Calculated properties

We ran r2SCAN meta-GGA on KClF4 (I4/mcm, #140) and found that its V/N is 16.7 Å³/atom.
When FrMg4Sb3 (P4/mmm, #123) is calculated with r²SCAN+rVV10, the V/N is 32.1 Å³/atom.
When Am3SbTe2 (Immm, #71) is calculated with r²SCAN+rVV10, the V/N is 32.6 Å³/atom.
When AgRh5Se8 (F-43m, #216) is calculated with r2SCAN meta-GGA, the V/N is 20.4 Å³/atom.
We ran r²SCAN+U on BaYCuCoO5 (P4/nmm, #129) and found that its V/N is 12.6 Å³/atom.
When Sr2CdWO6 (P21/c, #14) is calculated with r2SCAN meta-GGA, the V/N is 13.7 Å³/atom.
When Sr(HF2)F (P21/c, #14) is calculated with r2SCAN meta-GGA, the V/N is 13.6 Å³/atom.
When BaGdCuO2(BO3) (P4bm, #100) is calculated with r2SCAN meta-GGA, the V/N is 12.4 Å³/atom.
We ran r²SCAN+rVV10 on La6IrTe5 (C2/m, #12) and found that its V/N is 33.2 Å³/atom.
When K2LiCuF6 (Fm-3m, #225) is calculated with r2SCAN meta-GGA, the V/N is 12.3 Å³/atom.
We ran r2SCAN meta-GGA on MoRuGe (P-6m2, #187) and found that its V/N is 14.5 Å³/atom.
When AgTaTeO6 (P-31c, #163) is calculated with r2SCAN meta-GGA, the V/N is 13.7 Å³/atom.
We ran r2SCAN meta-GGA on YV2Si2 (I4/mmm, #139) and found that its V/N is 16.7 Å³/atom.
We ran r2SCAN meta-GGA on Sr2IrAgN (P4/mmm, #123) and found that its V/N is 22.3 Å³/atom.
When PuRhGa (P-62m, #189) is calculated with r2SCAN meta-GGA, the V/N is 19.0 Å³/atom.
When VRhP (Pnma, #62) is calculated with r2SCAN meta-GGA, the V/N is 13.3 Å³/atom.
When Ba2NiPt6P (R-3m, #166) is calculated with r2SCAN meta-GGA, the V/N is 20.7 Å³/atom.
When Sr2NiPt4Sn3 (P-4m2, #115) is calculated with r2SCAN meta-GGA, the V/N is 22.0 Å³/atom.
When ScPtGe (Pnma, #62) is calculated with r2SCAN meta-GGA, the V/N is 17.4 Å³/atom.
When CsAc2AgS4 (Cmcm, #63) is calculated with r²SCAN+rVV10, the V/N is 30.2 Å³/atom.
When CsTlPbF4 (I4mm, #107) is calculated with r2SCAN meta-GGA, the V/N is 23.6 Å³/atom.
When Sn6TeSe3S2 (C2/m, #12) is calculated with r²SCAN+rVV10, the V/N is 27.2 Å³/atom.
When SnTe5 (P2/m) is calculated with r²SCAN+rVV10, the V/N is 32.2 Å³/atom.
When Ca2InIrO6 (P21/c, #14) is calculated with r2SCAN meta-GGA, the V/N is 12.2 Å³/atom.